Computed values

Within PBE0-D3(BJ)//ωB97X-D3(BJ), the gas-phase dissociative electron attachment e⁻ + Hf(vinyl)(OMe)3 → Hf(vinyl)(OMe)2⁻ + OCH3 (remark: not checked against measurements) is found to have a thermochemical threshold energy at 0 K of 4.86 eV. Within unimolecular rate theory on CCSD(T)//PBE0-D3(BJ), gaseous CH2CCH2 (partial pressure 10 Pa in 100 Pa of N2) (remark: the same calculation in ωB97M-V missed its lab check on main-group rates; faster routes may be missing) is found to have a log10 of an upper bound on the total one-step unimolecular decomposition rate in s⁻¹ (100 °C) of -36.1, a log10 of an upper bound on the total one-step unimolecular decomposition rate in s⁻¹ (200 °C) of -25.1, a log10 of an upper bound on the total one-step unimolecular decomposition rate in s⁻¹ (300 °C) of -18.0 and a log10 of an upper bound on the total one-step unimolecular decomposition rate in s⁻¹ (400 °C) of -13.0. the gas-phase dissociative electron attachment e⁻ + ReO(OH) → Re(OH)⁻ + O was studied in B2GP-PLYP-D3(BJ)//ωB97X-D3(BJ) (remark: not checked against measurements), where its thermochemical threshold energy at 0 K equals 6.20 eV. Within ωB97X-D3(BJ), gaseous RhF6 is found to have a dipole moment of 0.00 D. missing O atom with N added, near the boundary of amorphous HfO2 on amorphous InGaZn4O7 (0.2 Å deep in a-HfO2, measured from interface 1) was studied in r2SCAN meta-GGA (remark: one site in one model; not checked against measurements), where its binding energy (positive if bound) relative to a free N atom (charge 0 before and after) equals 5.62 eV. Within LAK on r2SCAN geometries, a Zn atom (bonded to 4 O at 1.87 to 2.14 Å) in amorphous InGaZnO4 (defect-free, quenched sample 3) (remark: such values missed their lab check; a learned potential made the glass) is found to have a quadrupole coupling C_Q of ⁶⁷Zn of -26.2 MHz. The reaction Hf(NMe2)4 → HfC8H24N4(H)* (in which the surface's O-H bond parts, with what it took from the surface in brackets; Hf(NMe2)4 = tetrakis(dimethylamido)hafnium) at a full inhibitor layer of methoxytrimethylsilane (bound by SiMe3(OMe) + H* → SiC3H9* + CH4O; 2.5 per nm²) on amorphous HfO2 surface with an OH density of 6.7 nm⁻² (1.19 nm² supercell) was studied in optB88-vdW//r2SCAN+rVV10 (remark: not checked against measurements; a product has no bond to the surface, and might desorb; one patch of a glass that a learned potential made), where its reaction energy (from the separated reactants to the adsorbed products) equals -1.09 eV. Within B2GP-PLYP-D3(BJ)//ωB97X-D3(BJ), the gas-phase dissociative ionization e⁻ + BMe2(iPr) → BMe2⁺ + iPr + 2 e⁻ (remark: not checked against measurements) is found to have a thermochemical threshold energy at 0 K of 9.98 eV.